First-principles data

Compound; Space group; Method; Remark; Electron effective mass m* [m0]
In2 S1 Se1; R3m; r2SCAN+D3(BJ); -; 0.15
Cd2MgSeTe2; C2; optPBE-vdW; -; 0.06
Al1 O8 Sc1 Ta2; Cmmm; mBEEF; doubtful; 1.12
Cd2 Mg1 O1 S3 Zn1; Pm; r2SCAN; -; 0.20
Ga2SiSe; I-42d; TM; doubtful: the cell isn't fully relaxed; 0.19
Al1 Na1 Se4 Si1; I-4; HSE12; -; 0.76
CdSrICl3; R3m; optB88-vdW; -; 0.50
NaAlSnTe2Se2; C2; AM05; -; 0.60
Hf2 S2 Se4 Zr1; C2; LDA; doubtful; 0.50
P3 Sb1 Sn2 Zn2; C2; PBEsol+D3(BJ); -; 0.06
Cl3 F1 K2 V1; Immm; MS1; "not the ground state; doubtful"; 0.98
Ge1 Si5 Sn2; Cmm2; LDA; doubtful: the gap is so narrow that the bands may be inverted; 0.65